r²SCAN gives tetragonal tin lead carbide SnPb5C2 [No. 82] a calculated energy gap of 0.0 eV.

PET-OMat-S (machine-learned potential) predicts that tetragonal lead cadmium tin telluride Pb2CdSnTe4 [No. 99] has an E_form of -0.3 eV per atom.

PET-OMat-S (machine-learned potential) gives rhombohedral Al3In2P4Sb [No. 160] ((11-20) plane strained biaxially by +2%) a volume per atom of 25 Å³ per atom.

HSE gives LaPtGaN [P4/nmm] a bulk modulus of 136 GPa.

PET-OMAD-S (machine-learned potential) gives MgGa2PbN4 [I-42m] a lowest zone-center optical phonon frequency (negative if imaginary) of 126.8 cm⁻¹, an average lattice thermal conductivity at 300 K of 36.97 W m⁻¹ K⁻¹, a κL (⊥ c, 300 K) of 38.65 W m⁻¹ K⁻¹, a lattice thermal conductivity κL along c at 300 K of 33.61 W m⁻¹ K⁻¹ and a mean κ_lat of the monoisotopic crystal at T = 300 K of 38.37 W m⁻¹ K⁻¹.

LDA gives cubic intermetallic ScHfRuCo [No. 216] a volume per atom of 15 Å³ per atom.

r²SCAN predicts that TlTeS [P1] has an E_form of -0.2 eV per atom.

GGA-PBEsol predicts that rhombohedral GaAlBaB2O7 [No. 146] (+2.4% strain along [11-20], no Poisson relaxation) (remark: without LO-TO splitting) has a highest Γ-point phonon frequency of 1263 cm⁻¹.

r²SCAN gives tetragonal indium aluminum nitride InAl2N3 [No. 119] ([110] axis strained uniaxially by -3%) an a-axis length of 3.195 Å, a unit-cell parameter c of 13.96 Å, a crystallographic density Dx of 4.918 g/cm3, an average nearest-neighbor distance ⟨dNN⟩ of 1.940 Å, a shortest Al nearest-neighbour distance of 1.899 Å and a longest Al–X distance (X = first-shell neighbor) of 1.913 Å.

GGA-PBEsol predicts that monoclinic Al8C2S7O [No. 8] has a calculated energy gap of 1.9 eV.

r²SCAN gives Zn4Hg2Se2TeS3 [C2] a volume per atom of 24 Å³ per atom.

r²SCAN predicts that orthorhombic magnesium silicon arsenide (MgSiAs2) [No. 33] has a crystallographic density Dx of 3.572 g/cm3, an average nearest-neighbor distance ⟨dNN⟩ of 2.410 Å, an a-axis length of 6.851 Å, a unit-cell parameter b of 8.306 Å, a unit-cell parameter c of 6.608 Å and a mean As-site bond distance (CN = 2) of 2.360 Å.